DFT results

crystal; space group; method; p-type doping limit above the VBM [eV]; n-type doping limit (E_CBM − EF) [eV]
Ag2Al2Te3S; C2, No. 5; r2SCAN+rVV10 with HSE06 band edges; -0.03; 1.01
BaAu2P4; Fddd, No. 70; r2SCAN with HSE06 band edges; -0.87; -0.47
aluminum selenide; Cc, No. 9; r2SCAN with HSE06 band edges; -0.10; 0.52
InSiTe3; C2/m, No. 12; r2SCAN+rVV10 with HSE06 band edges; 0.00; -0.35